Al₂CuIr in Pmmm, neutral iridium vacancy (VIr), -3% biaxial (100) strain, 32-atom supercell, elemental reference states / optB88-vdW (remark: doubtful: it includes the strain energy of another functional's geometry) / formation energy 1.0 eV
Al₂GaInO₆ in R3, neutral indium-on-gallium antisite (InGa), pure-element reservoirs, 40-atom supercell / PET-OMat-S (machine-learned potential) / formation energy 1.0 eV
Fe₄HfSc in F-43m, neutral iron vacancy (VFe), pure-element reservoirs, 24-atom supercell / PBEsol / formation energy 2.9 eV
Sn3Ge3N8 in Pm, neutral Sn vacancy (site 1 of 3), 28-atom cell, from the pure elements / PET-OMat-S+D3(BJ) (machine-learned potential) / formation energy 8.0 eV
Mg3ZnO4 in Pm-3m, neutral H interstitial, 32-atom cell, from the pure elements / PBEsol (remark: doubtful: it includes the strain energy of another functional's geometry) / formation energy 2.8 eV
SnSi₂CGe₂ in P3m1, neutral interstitial hydrogen (Hᵢ), biaxially strained by -2% in the (0001) plane (ordered-cell indices), supercell of 54 atoms, chemical potentials of the pure elements / PBEsol (remark: doubtful) / formation energy 0.6 eV
AlSc₃YN₅ in Cm, neutral interstitial nitrogen (Nᵢ), pure-element reservoirs, 30-atom supercell / PBEsol (remark: doubtful) / formation energy 1.7 eV
TaTiSr₂O₆ in P4/mmm, neutral oxygen vacancy (VO) (next to 2 Ti), pure-element reservoirs, 30-atom supercell / MACE-MPA-0 (machine-learned potential) / formation energy 6.4 eV